DFT results

r²SCAN run on CrB3Se6 (P63/m) finished: volume = 23 Å³/atom
r²SCAN run on Be2VN3 (P-3m1) finished: volume = 8 Å³/atom